Task: estimate the PBE result for Sr2LaTaAs4 (space group C2/m) (+1% uniaxial strain along [010]).
Answer: longest distance from Sr to its first shell of neighbours 3.237 Å and mean transverse strain -0.277 %